Relaxed structures from a DFT study of interstitial O near the interface of Al2O3 on Al0.25Ga0.75N(0001)

They can include metastable forms and reference structures, such as a clean host or a free molecule. Learned potentials proposed many of the starting structures, and made any amorphous part.

A periodic cell (Al71Ga56H4N75O80, charge -2), relaxed in r2SCAN:
286
Lattice="11.4785 0 0 -0.4415 11.47 0 -0.3357 -0.4538 23.5157" pbc="T T T"
N 3.514 0.9 0.049
N 5.607 3.178 0.081
N 2.538 4.006 0.143
N 10.969 4.801 0.089
N 7.868 5.493 0.082
N 0.817 10.109 0.088
N 0.374 1.689 0.202
N 8.746 2.394 0.152
N 4.732 6.285 0.219
N 6.952 8.591 0.19
N 3.968 9.33 0.241
N 6.553 0.165 0.316
N 1.753 7.087 0.278
N 10.072 7.845 0.309
N 9.133 10.918 0.317
Al 5.193 1.46 0.741
Ga 2.2 2.182 0.731
Ga 10.496 3.015 0.731
Ga 7.374 3.717 0.691
Ga 4.337 4.463 0.77
Ga 1.229 5.262 0.794
Ga 9.599 6.003 0.791
Ga 6.559 6.763 0.777
Al 3.507 7.58 0.833
Ga 0.378 8.364 0.843
Al 5.682 9.832 0.841
Ga 2.593 10.628 0.751
Ga 10.971 11.349 0.805
Al 8.302 0.715 0.869
Ga 8.694 9.088 0.885
N 5.186 1.391 2.689
N 2.163 2.17 2.712
N 10.527 2.971 2.696
N 7.415 3.724 2.697
N 4.326 4.489 2.736
N 6.535 6.799 2.737
N 3.409 7.563 2.728
N 5.673 9.896 2.738
N 2.566 10.672 2.725
N 8.251 0.683 2.754
N 1.248 5.308 2.755
N 9.627 6.017 2.755
N 0.406 8.312 2.791
N 8.74 9.092 2.81
N 10.957 11.379 2.753
Al 6.515 0.183 3.34
Al 3.454 0.934 3.34
Ga 5.651 3.194 3.321
Ga 2.556 3.978 3.34
Ga 7.846 5.503 3.347
Ga 4.762 6.284 3.343
Ga 3.882 9.369 3.338
Ga 0.375 1.704 3.355
Ga 8.751 2.473 3.352
Ga 10.96 4.746 3.369
Al 1.693 7.049 3.365
Ga 10.082 7.808 3.373
Ga 6.962 8.582 3.391
Ga 0.821 10.122 3.388
Ga 9.174 10.894 3.385
N 6.531 0.179 5.244
N 3.413 0.9 5.261
N 0.321 1.725 5.317
N 8.796 2.472 5.317
N 5.653 3.212 5.284
N 2.55 3.974 5.294
N 10.935 4.699 5.327
N 7.818 5.542 5.302
N 4.802 6.313 5.302
N 1.672 7.037 5.262
N 10.039 7.839 5.326
N 6.991 8.564 5.346
N 3.847 9.394 5.291
N 0.834 10.134 5.338
N 9.178 10.844 5.339
Ga 8.293 0.678 5.937
Ga 5.184 1.428 5.909
Ga 7.425 3.731 5.915
Ga 4.325 4.506 5.888
Ga 1.227 5.253 5.937
Ga 9.615 6.017 5.903
Al 6.538 6.805 5.897
Ga 3.439 7.586 5.9
Ga 0.355 8.332 5.924
Al 8.735 9.092 5.914
Ga 5.636 9.87 5.918
Al 2.56 10.636 5.927
Ga -0.085 -0.078 5.96
Ga 2.104 2.194 5.957
Al 10.515 2.958 5.957
N 4.271 4.494 7.828
N 9.625 5.994 7.836
N 6.54 6.804 7.781
N 3.442 7.632 7.842
N 8.74 9.114 7.801
N 2.574 10.614 7.827
N -0.058 -0.047 7.917
N 8.289 0.703 7.901
N 5.166 1.443 7.861
N 2.06 2.23 7.938
N 10.509 2.905 7.87
N 7.447 3.694 7.866
N 1.254 5.222 7.898
N 0.349 8.323 7.868
N 5.58 9.88 7.867
Ga 5.635 3.236 8.442
Ga 4.758 6.305 8.401
Ga 10.036 7.79 8.448
Ga 6.958 8.615 8.432
Ga 6.502 0.191 8.528
Ga 3.4 0.927 8.534
Al 8.759 2.45 8.473
Al 2.567 3.982 8.492
Ga 10.924 4.727 8.525
Ga 7.85 5.521 8.462
Ga 1.69 7.044 8.47
Al 3.85 9.376 8.485
Ga 0.812 10.107 8.533
Ga 9.205 10.88 8.52
Al 0.333 1.682 8.571
N 4.758 6.286 10.308
N 8.79 2.466 10.353
N 5.613 3.273 10.371
N 2.642 4.008 10.395
N 7.821 5.534 10.4
N 1.705 7.03 10.403
N 10.006 7.758 10.354
N 6.917 8.684 10.359
N 3.838 9.407 10.384
N 6.454 0.198 10.5
N 3.365 0.907 10.505
N 0.299 1.661 10.524
N 10.896 4.707 10.495
N 0.858 10.056 10.491
N 9.226 10.868 10.473
Ga 7.419 3.722 10.919
Ga 6.492 6.843 10.939
Al 4.384 4.573 10.973
Ga 1.242 5.25 10.978
Ga 3.472 7.574 11.005
Ga 0.312 8.237 10.992
Ga 8.724 9.079 10.98
Al 5.583 9.88 11.001
Ga 8.292 0.681 11.071
Ga 5.117 1.534 11.071
Ga 2.071 2.262 11.084
Al 10.473 2.939 11.068
Ga 9.556 6.03 11.195
Al 2.55 10.611 11.151
Ga -0.486 11.233 11.28
H 8.35 0.705 12.604
O 4.773 4.782 12.702
O 6.517 7.266 12.709
O -0.017 7.688 12.698
O 5.314 9.79 12.73
O 7.363 3.351 12.75
O 1.205 5.162 12.805
O 3.759 7.351 12.815
O 8.959 8.89 12.797
O 4.725 2.126 12.869
O 10.409 3.028 12.88
O 2.626 10.843 12.944
O 1.852 2.589 12.961
O 8.922 6.026 12.984
O -0.153 10.56 13.083
Al 5.731 3.46 13.6
Al 8.055 7.569 13.557
Al 8.787 2.813 13.743
Al 0.488 3.743 13.715
Al 5.226 8.152 13.711
Al 4.182 10.622 13.828
Al 3.875 5.869 13.902
Al 0.755 6.61 13.945
Al 10.519 8.934 13.864
Al 3.293 2.391 13.967
Al 1.652 -0.173 14.315
O 8.652 1.246 14.628
O -0.406 5.331 14.615
O 5.491 0.332 14.79
O 4.087 3.822 14.818
Al 9.261 5.653 14.801
O 2.342 6.151 14.81
O 6.871 8.503 14.752
O 0.332 0.901 14.943
O 5.056 6.683 14.914
O 9.349 7.513 14.95
O 4.168 9.2 14.858
O 3.06 1.02 15.006
O 0.333 8.061 14.952
O 6.591 2.893 15.091
O 8.978 3.896 15.069
O 9.487 10.098 15.095
Al 10.134 0.37 15.253
Al 6.989 1.037 15.418
O 0.871 3.383 15.428
O 7.439 5.78 15.532
O 1.463 10.325 15.713
Al 7.966 9.479 15.804
Al 6.431 7.19 16.015
Al 7.454 4.089 16.199
Al 4.427 0.782 16.319
Al -0.16 4.704 16.352
Al 0.864 8.895 16.364
O 7.238 10.962 16.376
Al 0.531 1.902 16.521
Al 4.341 3.944 16.595
Al 2.264 6.316 16.566
Al 3.869 9.04 16.555
O 10.303 1.173 16.801
O 9.697 5.662 16.791
Al 9.593 7.452 16.913
O 2.407 8.061 16.935
O 6.113 1.306 17.003
O 7.928 8.147 16.998
O 3.834 2.345 17.129
O 0.697 5.976 17.137
O 5.217 7.932 17.206
O 5.926 4.424 17.264
O 10.791 8.776 17.279
O 3.926 10.68 17.273
O 3.291 5.146 17.387
O -0.289 3.343 17.533
O 8.459 3.654 17.676
Al 7.078 0.222 17.914
Al 9.573 2.316 17.933
O 1.486 1.386 18.025
O 8.438 1.03 18.629
Al 9.085 5.206 18.555
Al 3.292 2.291 18.805
O 9.717 7.042 18.834
Al 5.109 7.551 18.935
Al 10.323 9.227 18.939
O 1.951 9.97 18.855
Al 5.908 4.531 19.076
O 5.822 10.64 19.072
Al 1.543 -0.006 19.177
O 2.111 3.604 19.248
O 8.702 9.987 19.242
Al 3.812 10.495 19.17
O -0.595 10.92 19.174
Al 0.281 3.288 19.302
Al 2.953 5.223 19.299
O 4.698 5.897 19.377
O 3.812 8.602 19.428
Al 9.828 0.344 19.538
O 10.506 2.026 19.482
O 10.65 4.78 19.515
O 1.731 6.538 19.451
O 3.405 0.673 19.555
O 4.805 3.198 19.567
O 7.547 5.09 19.596
Al -0.143 6.539 19.607
Al 1.98 8.343 19.58
Al 7.08 9.6 19.702
O 6.544 7.972 19.804
O 0.133 8.398 19.87
O 1.523 -0.225 21.136
O 0.553 3.459 21.225
O 3.062 5.032 21.221
O 3.91 10.537 21.201
O 9.294 0.506 21.284
O 6.721 1.98 21.25
Al 5.236 2.847 21.434
O 10.851 6.275 21.418
O 2.003 8.568 21.42
O 3.445 2.244 21.529
O 8.943 3.748 21.483
O 5.821 4.658 21.469
Al 7.612 5.032 21.519
O 7.241 9.663 21.489
Al 3.185 0.421 21.557
Al 10.613 4.454 21.648
O 8.054 6.827 21.616
O 10.068 9.194 21.622
Al 0.496 9.575 21.645
O 4.865 7.544 21.655
Al 6.653 7.975 21.741
Al 8.35 2.02 21.762
Al 2.241 3.552 21.768
Al 4.5 5.805 21.856
Al 3.67 8.906 21.855
Al 9.678 7.446 21.984
Al 8.762 10.373 22.006
H 0.058 1.201 22.696
H 6.233 -0.295 22.804
H 1.38 6.666 22.772

A periodic cell (Al71Ga56H4N75O80), relaxed in r2SCAN:
286
Lattice="11.4785 0 0 -0.4415 11.47 0 -0.3357 -0.4538 23.5157" pbc="T T T"
N 3.482 0.882 0.013
N 5.569 3.175 0.034
N 2.525 3.998 0.123
N 10.941 4.79 0.121
N 7.833 5.491 0.066
N 0.798 10.082 0.059
N 0.349 1.679 0.196
N 8.714 2.396 0.155
N 4.703 6.286 0.205
N 6.912 8.591 0.19
N 3.938 9.322 0.247
N 6.528 0.161 0.316
N 1.727 7.077 0.28
N 10.029 7.842 0.34
N 9.107 10.921 0.335
Al 5.165 1.454 0.725
Ga 2.175 2.176 0.723
Ga 7.34 3.716 0.69
Ga 10.467 3.001 0.754
Ga 4.316 4.46 0.771
Ga 1.213 5.251 0.808
Ga 9.561 5.996 0.816
Ga 6.531 6.761 0.784
Al 3.478 7.57 0.847
Ga 2.559 10.618 0.757
Ga 10.953 11.334 0.805
Al 8.275 0.717 0.883
Ga 0.347 8.349 0.856
Ga 8.656 9.093 0.907
Al 5.653 9.834 0.858
N 5.162 1.393 2.67
N 2.145 2.168 2.698
N 10.507 2.968 2.705
N 7.388 3.725 2.688
N 4.308 4.489 2.728
N 6.514 6.797 2.737
N 3.39 7.558 2.733
N 5.651 9.892 2.745
N 2.544 10.667 2.719
N 10.942 11.37 2.748
N 8.231 0.682 2.76
N 1.231 5.303 2.759
N 9.602 6.011 2.767
N 0.386 8.305 2.795
N 8.715 9.091 2.821
Al 6.493 0.183 3.339
Al 3.435 0.931 3.335
Ga 5.63 3.192 3.322
Ga 2.54 3.975 3.344
Ga 3.861 9.363 3.348
Ga 0.358 1.697 3.354
Ga 8.726 2.475 3.354
Ga 10.942 4.745 3.381
Ga 7.823 5.501 3.361
Ga 4.744 6.282 3.354
Al 1.675 7.044 3.377
Ga 10.06 7.806 3.384
Ga 6.942 8.579 3.406
Ga 0.801 10.114 3.396
Ga 9.156 10.892 3.393
N 6.515 0.18 5.239
N 3.4 0.898 5.252
N 0.309 1.724 5.312
N 8.78 2.478 5.312
N 5.64 3.215 5.28
N 2.54 3.978 5.296
N 10.924 4.707 5.34
N 7.806 5.545 5.313
N 4.791 6.315 5.311
N 1.661 7.037 5.273
N 10.03 7.839 5.334
N 3.834 9.388 5.299
N 0.822 10.128 5.341
N 9.168 10.84 5.345
N 6.984 8.563 5.356
Ga 8.28 0.682 5.922
Ga 5.171 1.43 5.901
Ga 2.095 2.195 5.945
Al 10.501 2.96 5.947
Ga 7.412 3.734 5.917
Ga 4.315 4.508 5.893
Ga 9.602 6.026 5.922
Al 6.526 6.807 5.91
Ga 3.425 7.582 5.917
Ga 0.343 8.328 5.936
Al 8.73 9.087 5.93
Ga 5.628 9.869 5.914
Al 2.547 10.634 5.924
Ga 11.386 -0.08 5.959
Ga 1.219 5.257 5.951
N 4.27 4.499 7.835
N 6.534 6.811 7.798
N 8.752 9.101 7.826
N 2.566 10.612 7.824
N -0.057 -0.045 7.916
N 8.285 0.711 7.88
N 5.159 1.448 7.85
N 2.059 2.237 7.923
N 10.499 2.91 7.857
N 7.44 3.702 7.869
N 1.252 5.233 7.924
N 9.618 6.013 7.864
N 3.434 7.628 7.869
N 0.347 8.319 7.883
N 5.585 9.879 7.861
Ga 5.631 3.237 8.436
Ga 4.759 6.304 8.416
Ga 6.961 8.621 8.442
Ga 6.503 0.196 8.498
Ga 3.394 0.928 8.509
Al 0.332 1.696 8.538
Al 8.751 2.453 8.461
Al 2.57 3.98 8.486
Ga 10.913 4.725 8.51
Ga 7.84 5.526 8.468
Ga 1.679 7.059 8.508
Ga 10.059 7.795 8.505
Al 3.857 9.384 8.47
Ga 0.807 10.098 8.535
Ga 9.194 10.89 8.493
N 8.781 2.471 10.345
N 4.772 6.284 10.338
N 5.612 3.269 10.372
N 2.653 3.999 10.398
N 7.812 5.538 10.417
N 6.938 8.702 10.378
N 3.859 9.426 10.367
N 9.216 10.892 10.437
N 6.465 0.21 10.458
N 3.366 0.901 10.479
N 0.307 1.694 10.486
N 10.887 4.703 10.48
N 1.701 7.048 10.476
N 10.063 7.762 10.451
N 0.849 10.051 10.499
Ga 7.412 3.717 10.921
Ga 1.241 5.231 10.928
Ga 5.127 1.513 11.021
Al 10.463 2.938 11.043
Al 4.394 4.561 10.975
Ga 6.508 6.869 10.967
Ga 3.5 7.61 10.971
Ga 8.752 9.115 10.987
Al 5.597 9.917 10.992
Ga 8.283 0.689 11.062
Ga 2.085 2.247 11.065
Al 2.551 10.608 11.106
Ga -0.057 -0.166 11.166
Ga 9.546 6.009 11.167
Ga 0.341 8.258 11.152
H 8.311 0.686 12.596
O 4.793 4.745 12.735
O 1.151 5.091 12.748
O 6.602 7.349 12.74
O 5.341 9.931 12.734
O 4.75 2.005 12.848
O 7.358 3.356 12.757
O 3.915 7.497 12.771
O 9.071 8.983 12.811
O 10.411 2.983 12.866
O 2.593 10.791 12.9
O 1.88 2.476 12.983
O 8.982 6.096 12.989
O 0.217 7.906 13.05
O -0.244 10.777 12.976
Al 5.716 3.361 13.627
Al 8.172 7.664 13.55
Al 0.507 3.643 13.655
Al 4.062 6.029 13.748
Al 5.334 8.325 13.704
Al 8.783 2.843 13.754
Al 4.165 10.761 13.836
Al 0.826 6.459 13.942
Al 10.598 9.249 13.898
Al 3.325 2.177 13.973
Al 1.159 11.169 14.183
O -0.394 5.249 14.546
O 8.712 1.273 14.627
O 2.513 6.075 14.6
O 5.573 0.396 14.831
O 4.183 3.51 14.847
Al 9.313 5.69 14.762
O 6.952 8.574 14.762
O 4.246 9.323 14.873
O 3.127 0.689 14.976
O 5.099 6.765 14.953
O 9.497 7.57 14.957
O 0.46 0.791 15.077
O 6.71 2.903 15.094
O 9.041 3.936 15.083
O 0.754 9.671 15.084
O 9.486 10.19 15.106
Al 10.189 0.443 15.266
Al 7.072 1.081 15.446
O 0.858 3.326 15.39
O 7.536 5.829 15.585
O 0.508 7.204 15.774
Al 8.012 9.546 15.84
Al 6.53 7.239 16.024
Al 7.501 4.12 16.208
Al -0.182 4.631 16.251
Al 2.635 6.364 16.316
Al 4.538 0.754 16.359
O 7.292 11.014 16.428
Al 0.582 1.907 16.556
Al 4.382 3.819 16.59
Al 4.077 9.064 16.574
O 0.901 6.088 16.681
Al 0.955 8.916 16.66
O 10.323 1.304 16.782
O 9.863 5.709 16.823
O 2.637 8.062 16.777
Al 9.638 7.487 16.863
O 6.175 1.351 17.048
O 7.983 8.175 16.985
O 3.821 2.244 17.14
O 5.344 7.961 17.238
O 5.941 4.39 17.253
O 3.281 5.068 17.29
O 10.745 8.809 17.31
O 3.985 10.679 17.32
O -0.162 3.424 17.563
O 8.529 3.731 17.675
Al 7.176 0.295 17.948
O 1.533 1.308 17.993
Al 9.621 2.389 17.967
O 1.537 9.736 18.294
Al 9.093 5.269 18.576
O 8.497 1.121 18.663
Al 3.253 2.213 18.815
O 9.707 7.091 18.878
Al 5.069 7.587 18.954
Al 10.275 9.233 18.97
Al 1.537 -0.139 19.052
Al 5.882 4.54 19.074
O 5.915 10.715 19.109
O 2.104 3.586 19.216
Al 2.917 5.215 19.247
O 8.682 10.034 19.228
Al 4.104 10.57 19.238
O -0.628 10.935 19.182
O 4.634 5.921 19.294
O 1.636 6.545 19.283
O 3.747 8.737 19.281
Al 0.283 3.368 19.357
O 3.397 0.502 19.472
O 10.567 2.068 19.487
O 4.776 3.182 19.535
O 10.649 4.841 19.518
Al 1.934 8.361 19.487
Al 9.854 0.398 19.579
O 7.525 5.12 19.581
Al -0.215 6.584 19.739
Al 7.112 9.6 19.735
O 6.498 8.008 19.816
O 0.1 8.426 19.958
O 1.59 -0.385 21.002
O 6.704 1.985 21.218
O 0.54 3.523 21.232
O 3.021 5.05 21.17
O 3.985 10.523 21.205
O 9.292 0.529 21.301
O 2.041 8.547 21.325
O 3.387 2.194 21.424
Al 5.213 2.838 21.419
O 5.777 4.672 21.411
Al 3.168 0.362 21.546
O 8.923 3.76 21.476
Al 7.579 5.042 21.516
O 10.805 6.286 21.487
O 7.227 9.673 21.506
O 8.007 6.837 21.613
O 4.817 7.546 21.596
O 10.009 9.19 21.632
Al 0.471 9.494 21.622
Al 10.581 4.456 21.725
Al 8.321 2.033 21.776
Al 2.232 3.552 21.759
Al 6.615 7.988 21.763
Al 4.455 5.807 21.857
Al 3.656 8.906 21.893
Al 9.61 7.46 22.033
Al 8.74 10.393 22.032
H 0.005 1.205 22.69
H 6.22 -0.312 22.806
H 1.357 6.647 22.775

A periodic cell (Al71Ga56H4N75O80), relaxed in r2SCAN:
286
Lattice="11.4785 0 0 -0.4415 11.47 0 -0.3357 -0.4538 23.5157" pbc="T T T"
N 3.484 0.89 0.02
N 5.564 3.183 0.042
N 2.518 4.002 0.125
N 10.938 4.8 0.121
N 7.828 5.5 0.07
N 0.79 10.091 0.061
N 0.345 1.686 0.198
N 8.707 2.411 0.165
N 4.697 6.291 0.213
N 6.905 8.594 0.197
N 6.525 0.169 0.321
N 1.723 7.083 0.279
N 10.025 7.848 0.331
N 3.935 9.33 0.254
N 9.102 10.927 0.334
Al 5.165 1.463 0.73
Ga 2.171 2.179 0.724
Ga 7.332 3.727 0.695
Ga 10.464 3.01 0.753
Ga 4.31 4.464 0.773
Ga 1.21 5.257 0.808
Ga 9.557 6.004 0.813
Ga 6.526 6.766 0.788
Al 3.473 7.577 0.848
Ga 2.554 10.626 0.758
Ga 10.945 11.34 0.804
Al 8.272 0.725 0.884
Ga 0.342 8.354 0.851
Ga 8.653 9.098 0.903
Al 5.651 9.841 0.862
N 5.161 1.395 2.675
N 2.143 2.169 2.7
N 10.506 2.97 2.706
N 7.386 3.728 2.693
N 4.304 4.49 2.732
N 6.511 6.798 2.741
N 3.386 7.559 2.735
N 5.649 9.894 2.749
N 2.542 10.669 2.721
N 10.939 11.372 2.748
N 8.23 0.685 2.762
N 1.23 5.304 2.76
N 9.601 6.013 2.766
N 0.384 8.305 2.793
N 8.713 9.092 2.819
Al 6.492 0.184 3.339
Al 3.434 0.932 3.335
Ga 5.628 3.194 3.323
Ga 2.537 3.975 3.345
Ga 3.858 9.364 3.346
Ga 0.356 1.698 3.352
Ga 8.725 2.477 3.353
Ga 10.94 4.746 3.38
Ga 7.821 5.503 3.36
Ga 4.74 6.283 3.354
Al 1.672 7.044 3.375
Ga 10.059 7.807 3.38
Ga 6.941 8.58 3.405
Ga 0.799 10.115 3.393
Ga 9.154 10.893 3.39
N 6.516 0.176 5.239
N 3.401 0.894 5.253
N 0.309 1.72 5.312
N 8.78 2.475 5.312
N 5.64 3.212 5.281
N 2.539 3.973 5.298
N 10.923 4.702 5.34
N 7.805 5.542 5.313
N 4.789 6.311 5.312
N 1.66 7.031 5.273
N 10.03 7.836 5.332
N 3.834 9.382 5.297
N 0.821 10.123 5.34
N 9.168 10.836 5.342
N 6.984 8.559 5.355
Ga 8.282 0.678 5.919
Ga 5.172 1.427 5.898
Ga 2.095 2.188 5.943
Al 10.501 2.954 5.945
Ga 7.412 3.731 5.916
Ga 4.315 4.503 5.89
Ga 1.218 5.251 5.949
Ga 9.601 6.022 5.916
Al 6.525 6.803 5.908
Ga 3.424 7.577 5.915
Ga 0.344 8.323 5.933
Al 8.73 9.084 5.926
Ga 5.628 9.864 5.909
Al 2.547 10.628 5.919
Ga 11.386 -0.085 5.955
N 5.165 1.441 7.849
N 4.272 4.49 7.834
N 6.533 6.802 7.796
N 8.753 9.095 7.822
N 2.57 10.6 7.818
N -0.054 -0.055 7.913
N 8.288 0.702 7.876
N 2.063 2.222 7.924
N 10.5 2.898 7.857
N 7.443 3.696 7.87
N 1.252 5.218 7.927
N 9.617 6.007 7.857
N 3.433 7.616 7.869
N 0.352 8.308 7.882
N 5.585 9.869 7.855
Ga 5.634 3.231 8.436
Ga 4.761 6.293 8.415
Ga 6.962 8.613 8.436
Ga 6.508 0.183 8.491
Ga 3.403 0.912 8.5
Al 0.334 1.683 8.536
Al 8.75 2.441 8.459
Al 2.575 3.965 8.478
Ga 10.905 4.715 8.501
Ga 7.842 5.521 8.466
Ga 1.68 7.043 8.507
Ga 10.059 7.788 8.494
Al 3.859 9.372 8.465
Ga 0.81 10.09 8.527
Ga 9.198 10.883 8.492
N 8.78 2.454 10.344
N 4.772 6.27 10.337
N 6.473 0.192 10.447
N 5.618 3.264 10.374
N 2.66 3.973 10.395
N 7.815 5.536 10.416
N 10.066 7.754 10.435
N 6.939 8.692 10.37
N 3.861 9.406 10.361
N 9.223 10.884 10.437
N 3.387 0.875 10.471
N 0.314 1.678 10.491
N 10.871 4.69 10.472
N 1.698 7.011 10.486
N 0.858 10.039 10.489
Ga 7.421 3.713 10.915
Ga 1.228 5.183 10.892
Ga 5.148 1.498 11.008
Ga 2.106 2.207 11.034
Al 10.457 2.921 11.034
Al 4.396 4.551 10.984
Ga 6.507 6.864 10.962
Ga 3.5 7.594 10.967
Ga 8.753 9.105 10.976
Al 5.599 9.903 10.99
Ga 8.285 0.672 11.069
Ga 0.342 8.252 11.128
Al 2.56 10.585 11.106
Ga -0.052 -0.194 11.182
Ga 9.542 6.015 11.173
H 8.287 0.661 12.602
O 1.101 4.931 12.729
O 6.586 7.346 12.732
O 5.337 9.923 12.729
O 4.803 1.994 12.833
O 7.384 3.395 12.755
O 4.761 4.745 12.751
O 3.892 7.494 12.771
O 9.07 8.963 12.787
O 10.428 2.945 12.863
O 2.594 10.762 12.898
O 1.94 2.367 12.976
O 9 6.129 13.003
O 0.24 7.864 13.01
O -0.228 10.719 12.98
Al 8.146 7.681 13.547
Al 0.574 3.426 13.598
Al 5.741 3.374 13.627
Al 0.844 6.366 13.747
Al 5.331 8.322 13.709
Al 8.789 2.883 13.788
Al 4.035 6.045 13.767
Al 4.169 10.757 13.844
Al 10.567 9.181 13.939
Al 3.397 2.1 13.964
Al 1.151 11.093 14.194
O 8.736 1.299 14.625
O 2.431 6.136 14.596
O -0.365 5.559 14.69
O 5.598 0.404 14.817
O 4.211 3.461 14.842
Al 9.325 5.784 14.795
O 6.96 8.572 14.762
O 5.087 6.77 14.948
O 4.253 9.322 14.87
O 3.164 0.625 14.972
O 9.543 7.67 14.978
O 9.454 10.221 15.031
O 0.484 0.782 15.072
O 6.787 2.923 15.074
O 9.153 3.989 15.088
O 0.717 9.586 15.114
Al 10.197 0.439 15.255
Al 7.104 1.069 15.441
O 0.762 3.35 15.35
O 7.526 5.837 15.498
Al 8.066 9.511 15.86
Al 6.538 7.242 16.027
Al 7.539 4.152 16.199
Al -0.269 4.652 16.246
Al 2.544 6.355 16.34
Al 4.561 0.738 16.361
O 7.318 10.994 16.43
Al 0.555 1.914 16.561
Al 4.397 3.816 16.582
Al 4.037 9.042 16.561
O 2.568 8.07 16.709
O 10.32 1.278 16.784
Al 0.869 8.982 16.78
O 9.739 5.704 16.855
O 0.895 5.951 16.906
O 6.193 1.343 17.03
O 0.198 7.246 17.015
Al 9.724 7.52 16.967
O 7.98 8.119 16.986
O 3.83 2.236 17.129
O 5.956 4.407 17.229
O 3.298 5.07 17.249
O 5.32 7.958 17.229
O 10.549 9.121 17.299
O 3.972 10.666 17.312
O -0.2 3.406 17.542
O 8.504 3.711 17.68
Al 7.191 0.285 17.94
O 1.519 1.32 17.993
Al 9.615 2.386 17.959
O 1.522 9.77 18.329
Al 9.067 5.281 18.572
O 8.488 1.135 18.67
Al 3.242 2.223 18.799
O 9.695 7.158 18.904
Al 5.061 7.596 18.944
Al 10.228 9.292 19.028
Al 1.519 -0.106 19.09
Al 5.879 4.551 19.051
O 5.893 10.739 19.107
O 2.095 3.601 19.191
Al 4.086 10.578 19.224
Al 0.268 3.4 19.336
Al 2.914 5.225 19.252
O 4.632 5.927 19.281
O 1.666 6.564 19.35
O 3.731 8.743 19.268
O 8.643 10.092 19.297
O -0.641 10.978 19.289
O 3.388 0.518 19.47
O 10.548 2.104 19.497
O 4.77 3.197 19.52
O 10.645 4.878 19.482
Al 1.929 8.371 19.51
Al 9.833 0.44 19.616
O 7.512 5.136 19.578
Al -0.209 6.616 19.71
O 6.477 8.033 19.824
Al 7.073 9.633 19.765
O 0.099 8.457 19.954
O 1.602 -0.361 21.031
O 6.698 2.009 21.222
O 0.538 3.554 21.218
O 3.031 5.04 21.173
O 3.984 10.53 21.201
O 9.275 0.559 21.333
O 2.035 8.571 21.341
O 3.389 2.206 21.427
Al 5.205 2.858 21.41
O 5.772 4.684 21.418
O 8.92 3.783 21.477
Al 7.57 5.055 21.515
O 10.8 6.3 21.47
O 7.194 9.691 21.535
Al 3.179 0.375 21.555
O 7.995 6.849 21.613
O 4.803 7.552 21.603
O 9.995 9.202 21.624
Al 0.466 9.517 21.624
Al 10.58 4.478 21.724
Al 8.31 2.059 21.788
Al 2.225 3.558 21.762
Al 6.601 7.996 21.77
Al 4.449 5.812 21.865
Al 3.652 8.919 21.901
Al 9.604 7.468 22.02
Al 8.723 10.406 22.028
H 0.002 1.209 22.692
H 6.218 -0.308 22.811
H 1.353 6.652 22.774
